When RuCuZnAl in Pmmm is calculated with r2SCAN, the L* (CIELAB colour) is 73, the CIELAB red-green coordinate a* is 4, the CIELAB yellow-blue coordinate b* is 7 and the chroma (C*ab) is 7.
When YRh5InAs2 in P4/mmm is calculated with r2SCAN, the L* (CIELAB colour) is 83, the CIELAB red-green coordinate a* is 1, the CIELAB yellow-blue coordinate b* is 6 and the chroma (C*ab) is 6.
When Ta6RuRh in I4/mmm is calculated with r2SCAN, the L* (CIELAB colour) is 81, the CIELAB red-green coordinate a* is 1, the CIELAB yellow-blue coordinate b* is 4 and the chroma (C*ab) is 4.
When CaCu6Zn6 in Immm is calculated with r2SCAN, the L* (CIELAB colour) is 91, the CIELAB red-green coordinate a* is 0.00, the CIELAB yellow-blue coordinate b* is 6 and the chroma (C*ab) is 6.
We ran r2SCAN on ScNi5 in F-43m and found that its L* (CIELAB colour) is 84, its CIELAB red-green coordinate a* is 0.00, its CIELAB yellow-blue coordinate b* is 8 and its chroma (C*ab) is 8.
We ran r2SCAN on ZrIr4Ga3 in P4/mmm and found that its L* (CIELAB colour) is 75, its CIELAB red-green coordinate a* is 1, its CIELAB yellow-blue coordinate b* is 0.00 and its chroma (C*ab) is 1.
We ran r2SCAN on La3Ir2Ge4 in C2/m and found that its L* (CIELAB colour) is 74, its CIELAB red-green coordinate a* is 3, its CIELAB yellow-blue coordinate b* is 3 and its chroma (C*ab) is 4.
We ran r2SCAN on Sc2PtAu in Pmc21 and found that its L* (CIELAB colour) is 75, its CIELAB red-green coordinate a* is -1, its CIELAB yellow-blue coordinate b* is 5 and its chroma (C*ab) is 5.
When tetragonal Cr5Si3 is calculated with r2SCAN, the L* (CIELAB colour) is 78, the CIELAB red-green coordinate a* is 1, the CIELAB yellow-blue coordinate b* is 3 and the chroma (C*ab) is 3.
When YAuIn2 in P4/mmm is calculated with r2SCAN, the L* (CIELAB colour) is 87, the CIELAB red-green coordinate a* is 0.00, the CIELAB yellow-blue coordinate b* is 3 and the chroma (C*ab) is 3.
We ran r2SCAN on orthorhombic OsB2 in Pmmn and found that its L* (CIELAB colour) is 79, its CIELAB red-green coordinate a* is -7, its CIELAB yellow-blue coordinate b* is 9 and its chroma (C*ab) is 12.
When Mg4RhPt2 in R-3m is calculated with r2SCAN, the L* (CIELAB colour) is 84, the CIELAB red-green coordinate a* is -2, the CIELAB yellow-blue coordinate b* is 7 and the chroma (C*ab) is 8.
When Zr2V3Mo in R-3m is calculated with r2SCAN, the L* (CIELAB colour) is 84, the CIELAB red-green coordinate a* is -1, the CIELAB yellow-blue coordinate b* is 1 and the chroma (C*ab) is 2.
We ran r2SCAN on Zr2Pt9Bi in P4/mmm and found that its L* (CIELAB colour) is 80, its CIELAB red-green coordinate a* is 4, its CIELAB yellow-blue coordinate b* is -2 and its chroma (C*ab) is 5.
We ran r2SCAN on ZrPd6Pt in P4/mmm and found that its L* (CIELAB colour) is 83, its CIELAB red-green coordinate a* is -3, its CIELAB yellow-blue coordinate b* is 1 and its chroma (C*ab) is 3.
We ran r2SCAN on ordered BaMg0.5Zn1.5 in Cmcm and found that its L* (CIELAB colour) is 81, its CIELAB red-green coordinate a* is -3, its CIELAB yellow-blue coordinate b* is 5 and its chroma (C*ab) is 6.
We ran r2SCAN on IrPdIn2 in P4/mmm and found that its L* (CIELAB colour) is 71, its CIELAB red-green coordinate a* is 6, its CIELAB yellow-blue coordinate b* is 2 and its chroma (C*ab) is 6.
When MnRhIr2 in P4/mmm is calculated with r2SCAN, the L* (CIELAB colour) is 86, the CIELAB red-green coordinate a* is 2, the CIELAB yellow-blue coordinate b* is -1 and the chroma (C*ab) is 2.
When stannite Cu2CdSnSe4 in I-42m is calculated with r2SCAN, the L* (CIELAB colour) is 57, the CIELAB red-green coordinate a* is -1, the CIELAB yellow-blue coordinate b* is -1 and the chroma (C*ab) is 1.
When Sc3HfBi4 in Cmmm is calculated with r2SCAN+rVV10, the L* (CIELAB colour) is 74, the CIELAB red-green coordinate a* is 0.00, the CIELAB yellow-blue coordinate b* is 1 and the chroma (C*ab) is 1.
We ran r2SCAN on CaSc4S6 in Cmcm and found that its L* (CIELAB colour) is 43, its CIELAB red-green coordinate a* is 0.00, its CIELAB yellow-blue coordinate b* is -18 and its chroma (C*ab) is 18.
When CaBi5 in Cmmm is calculated with r2SCAN+rVV10, the L* (CIELAB colour) is 89, the CIELAB red-green coordinate a* is -1, the CIELAB yellow-blue coordinate b* is 1 and the chroma (C*ab) is 2.
We ran r2SCAN on TiTaB in Cmcm and found that its L* (CIELAB colour) is 73, its CIELAB red-green coordinate a* is 3, its CIELAB yellow-blue coordinate b* is -3 and its chroma (C*ab) is 4.
We ran r2SCAN on Mo3B2 in Immm and found that its L* (CIELAB colour) is 79, its CIELAB red-green coordinate a* is 1, its CIELAB yellow-blue coordinate b* is 2 and its chroma (C*ab) is 2.
We ran r2SCAN on Zr5Ru6In in Immm and found that its L* (CIELAB colour) is 76, its CIELAB red-green coordinate a* is 2, its CIELAB yellow-blue coordinate b* is -1 and its chroma (C*ab) is 3.
When Ca2Ni6AlSi in R-3 is calculated with r2SCAN, the L* (CIELAB colour) is 79, the CIELAB red-green coordinate a* is 0.00, the CIELAB yellow-blue coordinate b* is 4 and the chroma (C*ab) is 4.
We ran r2SCAN on TiNb2Sn in P4/mmm and found that its L* (CIELAB colour) is 81, its CIELAB red-green coordinate a* is -1, its CIELAB yellow-blue coordinate b* is 1 and its chroma (C*ab) is 2.
We ran r2SCAN on ScCuIn in P-6m2 and found that its L* (CIELAB colour) is 74, its CIELAB red-green coordinate a* is 6, its CIELAB yellow-blue coordinate b* is 9 and its chroma (C*ab) is 11.
When CaPd6Bi2 in P-3m1 is calculated with r2SCAN, the L* (CIELAB colour) is 78, the CIELAB red-green coordinate a* is 3, the CIELAB yellow-blue coordinate b* is 6 and the chroma (C*ab) is 7.
When Th2Au3Zn in Imm2 is calculated with r2SCAN, the L* (CIELAB colour) is 84, the CIELAB red-green coordinate a* is -6, the CIELAB yellow-blue coordinate b* is 14 and the chroma (C*ab) is 16.
When Sr2NiZn in R3m is calculated with r2SCAN+rVV10, the L* (CIELAB colour) is 81, the CIELAB red-green coordinate a* is -2, the CIELAB yellow-blue coordinate b* is 5 and the chroma (C*ab) is 6.
When ordered Ag3In0.8Al0.2 in P4/mmm is calculated with r2SCAN, the L* (CIELAB colour) is 93, the CIELAB red-green coordinate a* is -3, the CIELAB yellow-blue coordinate b* is 10 and the chroma (C*ab) is 10.